AgCu2 (space group Immm, no. 71) by GGA-PBEsol => density of states within about 0.2 eV of the Fermi energy 0.276 states/eV per atom, mean Fermi velocity ⟨vF⟩ 10.59 10⁵ m/s, Drude plasma energy ħω_p averaged over directions 8.614 eV, directionally averaged resistivity–mean free path product 7.538 10⁻¹⁶ Ω m²